Simulation summary

compound & system & functional & mean coordination bond length ⟨V–O(carboxyl)⟩ [Å] & average V–OH bond length [Å] & average V–OH₂ bond length [Å] & number of hydrogen bonds accepted from the solute by outer-shell water molecules & count of accepted hydrogen bonds from outer-sphere water \\
\hline
[V(C$_2$H$_4$O$_2$)(OH)(H$_2$O)$_4$]²⁺ dissolved in water & octahedral, triplet, ligand bound by 1 carboxyl O, protonated at carboxyl O; ligand, in any protonation state: acetate & B3LYP-D4/C-PCM with 12 explicit outer waters & 2.073 & 1.896 & 2.051 & 9 & 1 \\